Relaxed structures from a DFT study of Si at the Σ7 (321)[-111] symmetric tilt grain boundary in fcc Cu

They can include metastable forms and reference structures, such as a clean host or a free molecule. Learned potentials proposed many of the starting structures, and made any amorphous part.

A periodic cell (199 Cu and 1 Si atoms), relaxed in r2SCAN with the first 32 atoms held:
200
Lattice="8.2576 -3.8621 0 8.2576 7.7243 0 0 0 24.3917" pbc="T T T"
Cu 5.228 -0.902 0.662
Cu 3.164 2.96 0.662
Cu 9.357 2.96 0.662
Cu 7.293 6.822 0.662
Cu 3.298 0.558 1.048
Cu 9.491 0.558 1.048
Cu 7.427 4.42 1.048
Cu 13.62 4.42 1.048
Cu 9.492 -2.159 1.667
Cu 7.427 1.703 1.667
Cu 13.621 1.704 1.667
Cu 11.556 5.566 1.667
Cu 7.43 -0.774 1.836
Cu 5.365 3.088 1.836
Cu 11.559 3.088 1.836
Cu 9.494 6.95 1.836
Cu 4.968 -0.919 22.712
Cu 11.162 -0.919 22.712
Cu 9.097 2.943 22.712
Cu 15.29 2.943 22.712
Cu 6.919 -2.384 23.582
Cu 4.854 1.478 23.582
Cu 11.048 1.478 23.582
Cu 8.983 5.34 23.582
Cu 0.879 0.191 23.867
Cu 7.073 0.191 23.867
Cu 5.008 4.053 23.867
Cu 11.202 4.053 23.867
Cu 2.865 -1.233 23.986
Cu 9.059 -1.233 23.986
Cu 6.994 2.629 23.986
Cu 13.188 2.629 23.986
Cu 7.433 -3.182 2.499
Cu 5.368 0.68 2.499
Cu 11.562 0.681 2.498
Cu 9.498 4.542 2.5
Cu 5.388 -1.784 3.007
Cu 3.325 2.078 3.007
Cu 9.519 2.078 3.007
Cu 7.454 5.94 3.007
Cu 3.291 -0.418 3.415
Cu 9.485 -0.418 3.415
Cu 7.422 3.445 3.416
Cu 13.614 3.444 3.416
Cu 1.242 0.912 3.946
Cu 7.436 0.912 3.946
Cu 5.373 4.774 3.947
Cu 11.565 4.773 3.947
Cu 7.445 -1.539 4.378
Cu 5.382 2.323 4.379
Cu 11.576 2.323 4.38
Cu 9.511 6.185 4.379
Cu 5.365 -0.151 4.888
Cu 11.56 -0.151 4.887
Cu 9.497 3.71 4.891
Cu 15.689 3.711 4.889
Cu 3.309 1.22 5.366
Cu 9.504 1.222 5.367
Cu 7.441 5.085 5.37
Cu 13.632 5.081 5.369
Cu 3.307 -1.269 5.812
Cu 9.499 -1.267 5.81
Cu 7.438 2.597 5.811
Cu 13.631 2.596 5.814
Cu 1.247 0.096 6.312
Cu 7.438 0.099 6.311
Cu 5.378 3.961 6.314
Cu 11.572 3.96 6.317
Cu 7.434 -2.371 6.8
Cu 5.37 1.492 6.8
Cu 11.565 1.491 6.799
Cu 9.502 5.352 6.803
Cu 5.374 -0.979 7.262
Cu 3.31 2.884 7.259
Cu 9.508 2.885 7.273
Cu 7.441 6.752 7.269
Cu 3.314 0.374 7.747
Cu 9.506 0.382 7.742
Cu 7.446 4.243 7.752
Cu 13.64 4.242 7.76
Cu 9.498 -2.118 8.179
Cu 7.44 1.757 8.179
Cu 13.631 1.755 8.185
Cu 11.567 5.612 8.189
Cu 7.443 -0.737 8.707
Cu 5.384 3.123 8.71
Cu 11.578 3.121 8.715
Cu 9.511 6.98 8.709
Cu 5.356 0.683 9.238
Cu 11.555 0.683 9.236
Cu 7.424 -3.167 9.264
Cu 9.491 4.544 9.256
Cu 5.395 -1.78 9.604
Cu 3.33 2.068 9.59
Cu 9.528 2.068 9.625
Cu 7.458 5.943 9.6
Cu 3.308 -0.518 10.128
Cu 9.508 -0.516 10.084
Cu 13.634 3.349 10.142
Cu 7.441 3.356 10.124
Cu 1.252 0.894 10.517
Cu 7.429 0.923 10.501
Cu 5.377 4.77 10.512
Cu 11.575 4.762 10.523
Cu 7.589 -1.45 11.434
Cu 5.493 2.362 11.378
Cu 11.651 2.352 11.36
Cu 9.607 6.215 11.366
Cu 11.56 -0.215 11.628
Cu 5.333 -0.208 11.659
Cu 9.444 3.622 11.679
Cu 15.667 3.66 11.675
Cu 9.529 1.141 11.827
Cu 3.364 1.212 11.792
Cu 7.472 5.082 11.795
Cu 13.692 5.089 11.802
Cu 9.203 -2.884 12.861
Cu 7.175 0.88 12.858
Cu 13.349 0.907 12.853
Cu 11.271 4.775 12.854
Cu 2.842 -0.55 13.241
Cu 7 3.295 13.235
Cu 13.18 3.299 13.229
Si 9.058 -0.543 13.335
Cu 2.866 2.195 13.844
Cu 4.924 -1.68 13.853
Cu 9.073 2.202 13.86
Cu 7.001 6.032 13.853
Cu 6.974 -3.096 14.035
Cu 4.932 0.801 13.998
Cu 11.123 0.798 13.989
Cu 9.065 4.661 14.015
Cu 6.99 -0.672 14.708
Cu 4.936 3.193 14.694
Cu 11.132 3.198 14.7
Cu 9.056 7.063 14.688
Cu 9.042 -2.064 15.219
Cu 6.975 1.799 15.207
Cu 13.17 1.789 15.197
Cu 11.104 5.657 15.203
Cu 2.891 0.429 15.598
Cu 9.081 0.438 15.617
Cu 7.021 4.291 15.603
Cu 13.208 4.292 15.605
Cu 4.938 -0.906 16.141
Cu 9.07 2.962 16.148
Cu 15.26 2.957 16.139
Cu 11.144 -0.903 16.152
Cu 6.991 -2.322 16.587
Cu 4.93 1.54 16.571
Cu 11.124 1.546 16.574
Cu 9.06 5.409 16.574
Cu 0.821 0.155 17.081
Cu 7.011 0.154 17.094
Cu 4.953 4.018 17.085
Cu 11.144 4.023 17.087
Cu 2.879 -1.215 17.563
Cu 9.071 -1.216 17.574
Cu 7.008 2.645 17.564
Cu 13.201 2.648 17.561
Cu 2.881 1.266 18.006
Cu 9.076 1.269 18.012
Cu 7.014 5.131 18.005
Cu 13.205 5.13 18.012
Cu 4.944 -0.1 18.512
Cu 11.138 -0.096 18.515
Cu 9.075 3.765 18.513
Cu 15.267 3.76 18.513
Cu 7.016 -1.496 19.006
Cu 4.951 2.366 18.996
Cu 11.148 2.37 18.997
Cu 9.084 6.231 18.996
Cu 9.077 -2.891 19.462
Cu 7.013 0.973 19.464
Cu 13.208 0.975 19.458
Cu 11.142 4.836 19.461
Cu 2.884 -0.383 19.949
Cu 7.013 3.479 19.947
Cu 9.078 -0.382 19.955
Cu 13.207 3.48 19.951
Cu 4.956 -1.759 20.384
Cu 2.893 2.103 20.381
Cu 9.087 2.104 20.382
Cu 7.023 5.964 20.381
Cu 7.012 -3.131 20.915
Cu 4.948 0.731 20.912
Cu 11.143 0.733 20.913
Cu 9.078 4.594 20.91
Cu 7.042 -0.695 21.448
Cu 4.978 3.168 21.441
Cu 11.171 3.167 21.443
Cu 9.107 7.028 21.445
Cu 9.072 -2.091 21.795
Cu 7.006 1.773 21.794
Cu 13.201 1.773 21.793
Cu 11.135 5.635 21.795
Cu 2.896 0.502 22.329
Cu 9.089 0.503 22.33
Cu 7.025 4.364 22.328
Cu 13.217 4.365 22.331

A periodic cell (199 Cu and 1 Si atoms), relaxed in r2SCAN with the first 32 atoms held:
200
Lattice="8.2576 -3.8621 0 8.2576 7.7243 0 0 0 24.3917" pbc="T T T"
Cu 5.228 -0.902 0.662
Cu 3.164 2.96 0.662
Cu 9.357 2.96 0.662
Cu 7.293 6.822 0.662
Cu 3.298 0.558 1.048
Cu 9.491 0.558 1.048
Cu 7.427 4.42 1.048
Cu 13.62 4.42 1.048
Cu 9.492 -2.159 1.667
Cu 7.427 1.703 1.667
Cu 13.621 1.704 1.667
Cu 11.556 5.566 1.667
Cu 7.43 -0.774 1.836
Cu 5.365 3.088 1.836
Cu 11.559 3.088 1.836
Cu 9.494 6.95 1.836
Cu 4.968 -0.919 22.712
Cu 11.162 -0.919 22.712
Cu 9.097 2.943 22.712
Cu 15.29 2.943 22.712
Cu 6.919 -2.384 23.582
Cu 4.854 1.478 23.582
Cu 11.048 1.478 23.582
Cu 8.983 5.34 23.582
Cu 0.879 0.191 23.867
Cu 7.073 0.191 23.867
Cu 5.008 4.053 23.867
Cu 11.202 4.053 23.867
Cu 2.865 -1.233 23.986
Cu 9.059 -1.233 23.986
Cu 6.994 2.629 23.986
Cu 13.188 2.629 23.986
Cu 7.43 -3.178 2.498
Cu 5.366 0.682 2.499
Cu 11.56 0.682 2.497
Cu 9.495 4.544 2.5
Cu 5.384 -1.78 3.007
Cu 3.321 2.081 3.006
Cu 9.514 2.081 3.007
Cu 7.45 5.943 3.007
Cu 3.286 -0.413 3.417
Cu 9.479 -0.414 3.415
Cu 7.415 3.447 3.416
Cu 13.609 3.449 3.414
Cu 1.236 0.917 3.948
Cu 7.428 0.917 3.949
Cu 5.365 4.78 3.944
Cu 11.558 4.78 3.949
Cu 7.439 -1.532 4.378
Cu 5.373 2.329 4.379
Cu 11.567 2.329 4.379
Cu 9.504 6.19 4.381
Cu 5.357 -0.143 4.891
Cu 11.549 -0.144 4.885
Cu 9.486 3.715 4.891
Cu 15.68 3.719 4.887
Cu 3.299 1.228 5.37
Cu 9.491 1.227 5.37
Cu 7.429 5.091 5.369
Cu 13.623 5.093 5.368
Cu 3.298 -1.256 5.818
Cu 9.488 -1.258 5.813
Cu 7.423 2.604 5.816
Cu 13.617 2.607 5.81
Cu 1.236 0.107 6.316
Cu 7.428 0.108 6.319
Cu 5.362 3.974 6.306
Cu 11.555 3.972 6.314
Cu 7.424 -2.356 6.799
Cu 5.355 1.502 6.8
Cu 11.545 1.503 6.801
Cu 9.486 5.361 6.801
Cu 5.366 -0.961 7.269
Cu 3.294 2.901 7.258
Cu 9.487 2.895 7.269
Cu 7.424 6.762 7.261
Cu 13.617 4.259 7.746
Cu 3.302 0.391 7.762
Cu 9.489 0.387 7.761
Cu 7.428 4.255 7.753
Cu 9.483 -2.102 8.19
Cu 7.419 1.76 8.191
Cu 13.609 1.769 8.18
Cu 11.547 5.63 8.189
Cu 7.437 -0.727 8.727
Cu 5.373 3.14 8.689
Cu 11.552 3.141 8.71
Cu 9.494 6.992 8.707
Cu 7.39 -3.162 9.239
Cu 5.344 0.703 9.259
Cu 11.522 0.712 9.251
Cu 9.458 4.562 9.254
Cu 5.364 -1.762 9.599
Cu 3.315 2.1 9.581
Cu 9.489 2.098 9.609
Cu 7.435 5.959 9.599
Cu 7.411 3.355 10.131
Cu 13.608 3.371 10.119
Cu 3.28 -0.493 10.154
Cu 9.499 -0.522 10.155
Cu 1.189 0.887 10.514
Cu 7.427 0.917 10.535
Cu 5.357 4.782 10.504
Cu 11.53 4.781 10.515
Cu 7.504 -1.49 11.376
Cu 5.463 2.385 11.405
Cu 11.677 2.396 11.39
Cu 9.584 6.237 11.406
Si 11.562 -0.171 11.64
Cu 5.282 -0.179 11.685
Cu 9.435 3.648 11.681
Cu 15.604 3.661 11.677
Cu 9.581 1.191 11.806
Cu 3.283 1.301 11.783
Cu 7.453 5.083 11.789
Cu 13.62 5.098 11.787
Cu 0.949 0.872 12.862
Cu 7.152 0.901 12.865
Cu 5.09 4.749 12.851
Cu 11.286 4.759 12.859
Cu 9.045 -0.59 13.248
Cu 2.918 -0.547 13.211
Cu 7.029 3.304 13.257
Cu 13.23 3.307 13.251
Cu 4.962 -1.702 13.867
Cu 2.886 2.165 13.881
Cu 9.081 2.161 13.859
Cu 7.028 6.017 13.862
Cu 7.022 -3.089 14.043
Cu 11.141 0.77 13.989
Cu 9.089 4.636 14.031
Cu 4.958 0.775 14.05
Cu 7.016 -0.683 14.711
Cu 4.963 3.18 14.723
Cu 11.151 3.174 14.691
Cu 9.094 7.034 14.701
Cu 9.064 -2.088 15.212
Cu 7.002 1.78 15.213
Cu 13.195 1.778 15.2
Cu 11.133 5.646 15.196
Cu 2.91 0.412 15.607
Cu 9.106 0.412 15.603
Cu 7.041 4.279 15.617
Cu 13.228 4.276 15.615
Cu 9.088 2.944 16.142
Cu 15.281 2.946 16.144
Cu 4.956 -0.92 16.151
Cu 11.15 -0.917 16.154
Cu 7.011 -2.331 16.584
Cu 4.947 1.53 16.586
Cu 11.143 1.529 16.567
Cu 9.081 5.393 16.578
Cu 0.837 0.141 17.089
Cu 7.03 0.143 17.092
Cu 4.965 4.009 17.096
Cu 11.158 4.005 17.082
Cu 2.894 -1.228 17.563
Cu 9.085 -1.228 17.57
Cu 7.022 2.635 17.569
Cu 13.216 2.634 17.565
Cu 2.895 1.255 18.013
Cu 9.092 1.256 18.006
Cu 7.027 5.121 18.01
Cu 13.218 5.117 18.014
Cu 4.957 -0.111 18.516
Cu 11.15 -0.108 18.516
Cu 9.087 3.753 18.511
Cu 15.28 3.753 18.515
Cu 7.028 -1.504 19.003
Cu 4.965 2.358 19.002
Cu 11.158 2.359 18.994
Cu 9.094 6.221 18.999
Cu 9.088 -2.898 19.464
Cu 7.025 0.964 19.463
Cu 13.219 0.966 19.464
Cu 11.154 4.827 19.459
Cu 2.893 -0.391 19.952
Cu 9.086 -0.389 19.953
Cu 7.024 3.474 19.951
Cu 13.215 3.472 19.952
Cu 4.965 -1.765 20.385
Cu 2.901 2.097 20.384
Cu 9.095 2.097 20.381
Cu 7.03 5.96 20.383
Cu 7.019 -3.135 20.913
Cu 4.956 0.726 20.913
Cu 11.149 0.727 20.911
Cu 9.085 4.589 20.91
Cu 7.047 -0.7 21.448
Cu 4.983 3.162 21.447
Cu 11.175 3.162 21.444
Cu 9.111 7.025 21.446
Cu 9.076 -2.093 21.795
Cu 7.013 1.77 21.794
Cu 13.205 1.768 21.796
Cu 11.14 5.63 21.795
Cu 2.899 0.5 22.329
Cu 9.093 0.501 22.329
Cu 7.029 4.363 22.329
Cu 13.221 4.362 22.329

A periodic cell (199 Cu and 1 Si atoms), relaxed in r2SCAN with the first 32 atoms held:
200
Lattice="8.2576 -3.8621 0 8.2576 7.7243 0 0 0 24.3917" pbc="T T T"
Cu 5.228 -0.902 0.662
Cu 3.164 2.96 0.662
Cu 9.357 2.96 0.662
Cu 7.293 6.822 0.662
Cu 3.298 0.558 1.048
Cu 9.491 0.558 1.048
Cu 7.427 4.42 1.048
Cu 13.62 4.42 1.048
Cu 9.492 -2.159 1.667
Cu 7.427 1.703 1.667
Cu 13.621 1.704 1.667
Cu 11.556 5.566 1.667
Cu 7.43 -0.774 1.836
Cu 5.365 3.088 1.836
Cu 11.559 3.088 1.836
Cu 9.494 6.95 1.836
Cu 4.968 -0.919 22.712
Cu 11.162 -0.919 22.712
Cu 9.097 2.943 22.712
Cu 15.29 2.943 22.712
Cu 6.919 -2.384 23.582
Cu 4.854 1.478 23.582
Cu 11.048 1.478 23.582
Cu 8.983 5.34 23.582
Cu 0.879 0.191 23.867
Cu 7.073 0.191 23.867
Cu 5.008 4.053 23.867
Cu 11.202 4.053 23.867
Cu 2.865 -1.233 23.986
Cu 9.059 -1.233 23.986
Cu 6.994 2.629 23.986
Cu 13.188 2.629 23.986
Cu 7.434 -3.182 2.498
Cu 5.369 0.68 2.498
Cu 11.562 0.68 2.498
Cu 9.497 4.543 2.498
Cu 5.389 -1.783 3.006
Cu 3.326 2.078 3.008
Cu 9.519 2.078 3.007
Cu 7.454 5.941 3.007
Cu 3.292 -0.417 3.415
Cu 9.487 -0.418 3.415
Cu 7.422 3.444 3.416
Cu 13.615 3.445 3.415
Cu 1.243 0.913 3.948
Cu 7.438 0.913 3.946
Cu 5.373 4.773 3.947
Cu 11.564 4.774 3.946
Cu 7.447 -1.538 4.377
Cu 5.384 2.322 4.378
Cu 11.576 2.323 4.378
Cu 9.511 6.186 4.379
Cu 5.368 -0.15 4.888
Cu 11.562 -0.152 4.889
Cu 9.496 3.71 4.888
Cu 15.689 3.711 4.887
Cu 3.312 1.221 5.371
Cu 9.506 1.221 5.369
Cu 7.441 5.082 5.369
Cu 13.632 5.083 5.364
Cu 3.309 -1.266 5.813
Cu 9.501 -1.264 5.813
Cu 7.439 2.595 5.816
Cu 13.631 2.596 5.811
Cu 1.249 0.098 6.315
Cu 7.444 0.101 6.313
Cu 5.379 3.961 6.312
Cu 11.572 3.962 6.312
Cu 7.436 -2.371 6.795
Cu 5.374 1.495 6.801
Cu 11.566 1.494 6.8
Cu 9.503 5.353 6.8
Cu 5.38 -0.973 7.261
Cu 3.316 2.889 7.265
Cu 9.508 2.887 7.263
Cu 7.442 6.746 7.261
Cu 13.638 4.24 7.749
Cu 3.321 0.378 7.757
Cu 9.513 0.38 7.756
Cu 7.446 4.236 7.752
Cu 9.513 -2.11 8.178
Cu 7.441 1.749 8.194
Cu 13.628 1.751 8.183
Cu 11.568 5.615 8.187
Cu 7.454 -0.74 8.7
Cu 5.385 3.129 8.711
Cu 11.576 3.124 8.712
Cu 9.515 6.98 8.713
Cu 7.425 -3.185 9.233
Cu 5.357 0.701 9.25
Cu 9.489 4.543 9.247
Cu 11.543 0.685 9.253
Cu 5.384 -1.782 9.586
Cu 3.327 2.083 9.603
Cu 9.521 2.077 9.603
Cu 7.457 5.935 9.592
Cu 3.312 -0.509 10.137
Cu 7.441 3.338 10.136
Cu 13.627 3.346 10.129
Cu 9.49 -0.52 10.156
Cu 1.251 0.904 10.517
Cu 7.448 0.883 10.542
Cu 5.372 4.768 10.515
Cu 11.572 4.772 10.52
Si 7.536 -1.533 11.292
Cu 5.495 2.376 11.386
Cu 11.686 2.384 11.379
Cu 9.604 6.229 11.37
Cu 5.376 -0.208 11.675
Cu 11.531 -0.206 11.662
Cu 9.454 3.672 11.668
Cu 15.646 3.651 11.669
Cu 3.378 1.213 11.801
Cu 9.571 1.25 11.814
Cu 7.463 5.089 11.789
Cu 13.709 5.105 11.798
Cu 9.201 -2.967 12.855
Cu 13.338 0.921 12.857
Cu 7.142 0.966 12.889
Cu 11.29 4.771 12.856
Cu 2.863 -0.559 13.245
Cu 9.003 -0.585 13.171
Cu 13.206 3.318 13.245
Cu 7.004 3.342 13.273
Cu 2.853 2.179 13.846
Cu 4.926 -1.696 13.873
Cu 9.068 2.19 13.865
Cu 7.012 6.034 13.857
Cu 4.923 0.788 14.026
Cu 11.114 0.783 14.004
Cu 9.081 4.659 14.026
Cu 6.996 -3.084 14.066
Cu 6.984 -0.659 14.714
Cu 4.924 3.193 14.693
Cu 11.133 3.19 14.696
Cu 9.065 7.056 14.704
Cu 9.04 -2.062 15.198
Cu 6.976 1.801 15.218
Cu 13.171 1.79 15.2
Cu 11.106 5.653 15.211
Cu 2.885 0.431 15.607
Cu 9.078 0.423 15.581
Cu 7.017 4.295 15.617
Cu 13.208 4.287 15.617
Cu 11.128 -0.905 16.137
Cu 9.067 2.96 16.147
Cu 15.259 2.953 16.146
Cu 4.934 -0.904 16.15
Cu 6.992 -2.318 16.582
Cu 4.926 1.545 16.578
Cu 11.119 1.539 16.567
Cu 9.057 5.407 16.581
Cu 0.817 0.157 17.087
Cu 7.013 0.157 17.092
Cu 4.946 4.016 17.085
Cu 11.14 4.014 17.087
Cu 2.874 -1.217 17.566
Cu 9.071 -1.214 17.561
Cu 7.005 2.647 17.569
Cu 13.197 2.642 17.564
Cu 2.88 1.268 18.006
Cu 9.075 1.265 18.001
Cu 7.01 5.129 18.014
Cu 13.201 5.128 18.014
Cu 4.943 -0.099 18.514
Cu 11.137 -0.1 18.509
Cu 9.072 3.762 18.514
Cu 15.263 3.761 18.514
Cu 7.017 -1.495 18.998
Cu 4.95 2.367 18.999
Cu 11.145 2.365 18.995
Cu 9.081 6.23 19.001
Cu 9.077 -2.889 19.459
Cu 7.014 0.973 19.462
Cu 13.206 0.972 19.46
Cu 11.14 4.833 19.462
Cu 9.078 -0.382 19.949
Cu 2.883 -0.382 19.951
Cu 7.012 3.479 19.953
Cu 13.204 3.478 19.952
Cu 4.957 -1.76 20.384
Cu 2.892 2.103 20.381
Cu 9.086 2.102 20.38
Cu 7.021 5.965 20.384
Cu 7.012 -3.131 20.912
Cu 4.948 0.731 20.912
Cu 11.142 0.73 20.91
Cu 9.076 4.593 20.913
Cu 7.042 -0.696 21.444
Cu 4.977 3.167 21.444
Cu 11.17 3.165 21.444
Cu 9.107 7.028 21.446
Cu 9.072 -2.09 21.794
Cu 7.007 1.772 21.795
Cu 13.199 1.771 21.795
Cu 11.136 5.633 21.794
Cu 2.896 0.502 22.328
Cu 9.09 0.502 22.328
Cu 7.024 4.364 22.33
Cu 13.218 4.364 22.33

A periodic cell (200 Cu and 1 Si atoms), relaxed in r2SCAN with the first 32 atoms held:
201
Lattice="8.2576 -3.8621 0 8.2576 7.7243 0 0 0 24.3917" pbc="T T T"
Cu 5.228 -0.902 0.662
Cu 3.164 2.96 0.662
Cu 9.357 2.96 0.662
Cu 7.293 6.822 0.662
Cu 3.298 0.558 1.048
Cu 9.491 0.558 1.048
Cu 7.427 4.42 1.048
Cu 13.62 4.42 1.048
Cu 9.492 -2.159 1.667
Cu 7.427 1.703 1.667
Cu 13.621 1.704 1.667
Cu 11.556 5.566 1.667
Cu 7.43 -0.774 1.836
Cu 5.365 3.088 1.836
Cu 11.559 3.088 1.836
Cu 9.494 6.95 1.836
Cu 4.968 -0.919 22.712
Cu 11.162 -0.919 22.712
Cu 9.097 2.943 22.712
Cu 15.29 2.943 22.712
Cu 6.919 -2.384 23.582
Cu 4.854 1.478 23.582
Cu 11.048 1.478 23.582
Cu 8.983 5.34 23.582
Cu 0.879 0.191 23.867
Cu 7.073 0.191 23.867
Cu 5.008 4.053 23.867
Cu 11.202 4.053 23.867
Cu 2.865 -1.233 23.986
Cu 9.059 -1.233 23.986
Cu 6.994 2.629 23.986
Cu 13.188 2.629 23.986
Cu 7.433 -3.179 2.483
Cu 5.365 0.687 2.482
Cu 11.561 0.681 2.489
Cu 9.495 4.549 2.484
Cu 5.385 -1.778 2.989
Cu 3.324 2.083 3.004
Cu 9.519 2.085 2.993
Cu 7.45 5.942 2.994
Cu 3.287 -0.409 3.405
Cu 9.487 -0.411 3.409
Cu 7.419 3.449 3.398
Cu 13.611 3.448 3.396
Cu 1.241 0.922 3.945
Cu 7.436 0.924 3.918
Cu 5.367 4.77 3.935
Cu 11.557 4.779 3.928
Cu 7.443 -1.529 4.346
Cu 5.381 2.326 4.369
Cu 11.574 2.328 4.359
Cu 9.504 6.196 4.362
Cu 5.358 -0.138 4.855
Cu 11.56 -0.146 4.882
Cu 9.491 3.722 4.862
Cu 15.683 3.713 4.858
Cu 9.509 1.24 5.34
Cu 7.433 5.08 5.34
Cu 13.62 5.089 5.324
Cu 3.308 1.231 5.367
Cu 3.293 -1.255 5.788
Cu 9.497 -1.249 5.803
Cu 7.436 2.612 5.789
Cu 13.625 2.594 5.779
Cu 7.438 0.135 6.241
Cu 1.241 0.112 6.306
Cu 5.374 3.963 6.303
Cu 11.559 3.97 6.278
Cu 7.423 -2.362 6.725
Cu 5.37 1.504 6.792
Cu 11.571 1.506 6.778
Cu 9.491 5.363 6.771
Cu 5.352 -0.964 7.194
Cu 9.506 2.909 7.234
Cu 7.436 6.729 7.208
Cu 3.309 2.9 7.265
Cu 3.309 0.39 7.75
Cu 9.52 0.423 7.707
Cu 13.618 4.233 7.677
Cu 7.435 4.253 7.734
Cu 9.491 -2.087 8.169
Cu 7.44 1.795 8.157
Cu 13.629 1.76 8.165
Cu 11.541 5.618 8.15
Cu 7.435 -0.668 8.532
Cu 5.383 3.137 8.711
Cu 11.572 3.141 8.675
Cu 9.514 6.985 8.691
Cu 7.422 -3.237 9.075
Cu 5.365 0.692 9.228
Cu 11.565 0.719 9.235
Cu 9.457 4.564 9.218
Cu 5.348 -1.807 9.482
Cu 3.34 2.09 9.601
Cu 9.526 2.12 9.579
Cu 7.445 5.958 9.581
Cu 9.549 -0.448 10.049
Cu 3.317 -0.521 10.123
Cu 7.427 3.386 10.131
Cu 13.62 3.373 10.084
Cu 1.259 0.908 10.489
Cu 7.458 0.959 10.488
Cu 5.359 4.791 10.514
Cu 11.492 4.762 10.49
Cu 7.49 -1.528 10.726
Cu 5.497 2.385 11.414
Cu 11.705 2.414 11.415
Cu 9.593 6.27 11.398
Cu 5.383 -0.175 11.625
Cu 11.529 -0.199 11.678
Cu 9.42 3.685 11.677
Cu 15.609 3.746 11.672
Cu 13.534 5.119 11.727
Cu 3.355 1.202 11.789
Cu 9.568 1.251 11.768
Cu 7.445 5.151 11.781
Si 7.117 -1.559 12.864
Cu 0.973 0.897 12.88
Cu 7.217 0.905 12.89
Cu 11.299 4.727 12.861
Cu 5.137 4.753 12.862
Cu 7.103 3.308 13.231
Cu 2.933 -0.587 13.256
Cu 9.208 -0.501 13.313
Cu 13.286 3.3 13.259
Cu 4.995 -1.777 13.935
Cu 2.965 2.13 13.87
Cu 9.163 2.14 13.877
Cu 7.08 5.942 13.911
Cu 5.004 0.741 14.052
Cu 11.227 0.759 14.063
Cu 9.143 4.596 14.077
Cu 7.056 -3.275 14.341
Cu 5.029 3.16 14.697
Cu 11.216 3.164 14.723
Cu 9.149 6.996 14.728
Cu 7.059 -0.638 14.922
Cu 9.126 -2.094 15.245
Cu 7.067 1.798 15.239
Cu 13.251 1.763 15.226
Cu 11.174 5.614 15.233
Cu 2.957 0.388 15.622
Cu 9.17 0.431 15.675
Cu 7.089 4.244 15.656
Cu 13.245 4.234 15.718
Cu 4.975 -0.951 16.221
Cu 11.205 -0.931 16.15
Cu 9.146 2.934 16.172
Cu 15.32 2.875 16.23
Cu 4.998 1.509 16.582
Cu 11.202 1.525 16.607
Cu 9.121 5.369 16.617
Cu 7.043 -2.354 16.697
Cu 0.869 0.126 17.105
Cu 5.008 3.984 17.1
Cu 11.189 3.991 17.131
Cu 7.064 0.159 17.185
Cu 2.914 -1.242 17.599
Cu 9.121 -1.231 17.589
Cu 7.066 2.625 17.603
Cu 13.249 2.605 17.619
Cu 2.93 1.246 18.015
Cu 9.135 1.258 18.049
Cu 7.057 5.087 18.059
Cu 13.235 5.099 18.08
Cu 11.184 -0.12 18.524
Cu 9.116 3.743 18.545
Cu 4.979 -0.117 18.554
Cu 15.305 3.731 18.567
Cu 4.994 2.345 19.007
Cu 11.187 2.349 19.029
Cu 9.113 6.212 19.022
Cu 7.053 -1.507 19.055
Cu 9.113 -2.904 19.473
Cu 13.239 0.943 19.485
Cu 7.05 0.963 19.509
Cu 11.167 4.816 19.495
Cu 2.908 -0.394 19.969
Cu 9.111 -0.394 19.968
Cu 7.043 3.459 19.983
Cu 13.232 3.459 19.992
Cu 4.977 -1.771 20.413
Cu 2.922 2.091 20.386
Cu 9.115 2.093 20.404
Cu 7.043 5.945 20.408
Cu 7.034 -3.138 20.938
Cu 4.967 0.726 20.929
Cu 11.162 0.72 20.923
Cu 9.093 4.588 20.931
Cu 7.06 -0.705 21.473
Cu 4.992 3.154 21.459
Cu 11.185 3.156 21.467
Cu 9.12 7.022 21.459
Cu 9.091 -2.096 21.799
Cu 7.019 1.763 21.815
Cu 13.209 1.757 21.809
Cu 11.145 5.628 21.808
Cu 2.905 0.502 22.337
Cu 9.1 0.5 22.338
Cu 7.031 4.363 22.346
Cu 13.224 4.365 22.349
